Calculated properties

According to PBE, MgZn4S5 [I-4m2] (on the lattice of CdZn4S5) has a ⟨dNN⟩ of 2.392 Å and an average of the 4 shortest interatomic distances from the Mg site of 2.464 Å.
According to PBEsol, ordered AlP₀.₇₅Sb₀.₂₅ [Cm] (constrained to the Ga₄P₃Sb lattice) has a ⟨dNN⟩ of 2.385 Å and an average of the 4 shortest interatomic distances from the Al site of 2.431 Å.
At the PBE level, Sr₂Hg₂CTe [P6̄] (constrained to the Ca₂Hg₂CTe lattice) shows a ⟨dNN⟩ of 2.835 Å and an average of the 10 shortest interatomic distances from the Sr site of 3.274 Å.
At the PBEsol level, PtS [P42/mmc] (+3% biaxial strain in the (100) plane, other dimensions held) shows a ⟨dNN⟩ of 2.352 Å, a smallest first-neighbour distance of platinum of 2.348 Å and a longest Pt bond length in the first coordination shell of 2.364 Å.